DFT results

Formula; Space group; System; Theory; Theoretical bandgap [eV]
Zr2TiN3; P-3m1, no. 164; -; LAK; 0.00
ZrHf2GeO8; R3m, no. 160; -; r²SCAN+D3(BJ); 2.83
Zr8C3N5; Cm, no. 8; -; GGA-PBEsol; 0.00
MoSTe; -; sheet, +2% uniaxial strain along a shortest lattice vector, other dimensions held; GGA-PBEsol; 0.86